Computed values

* Mn2ZnAl6Sb6Te3 (R3): r2SCAN+rVV10 magnetization M 0.0 μB/atom
* hexagonal ZrTi₃ (P6/mmm, No. 191): DFT-r2SCAN magnetization M 0.0 μB/atom
* Mn3FeCo4 (P4/mmm): DFT-r2SCAN magnetization M 2.1 μB/atom
* tetragonal CdZnSe₂ (P-4m2, No. 115): r2SCAN+rVV10 magnetization M 0.0 μB/atom
* cubic LiMoOsIr (F-43m, No. 216): r2SCAN+rVV10 magnetization M 0.0 μB/atom
* tetragonal HfWCo₂Si₂ (P-4m2, No. 115): DFT-r2SCAN magnetization M 0.0 μB/atom
* orthorhombic Ba₃Pd₂S (Pmmn, No. 59): DFT-r2SCAN magnetization M 0.0 μB/atom
* Mg3GeSb4(BF4)4F18 (R3): r2SCAN+rVV10 magnetization M 0.0 μB/atom
* rhombohedral Nb₃Fe₄ZnSb₄ (R3m, No. 160): DFT-r2SCAN magnetization M 0.0 μB/atom
* trigonal BaPb₂ (P-3m1, No. 164): DFT-r2SCAN magnetization M 0.0 μB/atom
* 1T-lithium vanadium disulfide: DFT-r2SCAN (remark: the magnetic order is undecided) magnetization M 0.0 μB/atom
* monoclinic KGaSe₂ (C2/c, No. 15): revTPSS magnetization M 0.0 μB/atom
* cubic Ba₃Bi₄ (P2₁3, No. 198): r2SCAN+rVV10 magnetization M 0.0 μB/atom
* Li2AuPO4 (Pmn21): DFT-HSE06 magnetization M 0.0 μB/atom
* orthorhombic Zn₂PI (Pna2₁, No. 33): r2SCAN+rVV10 magnetization M 0.0 μB/atom
* WMo3S8 (P63/mmc): HSE06+D3 magnetization M 0.0 μB/atom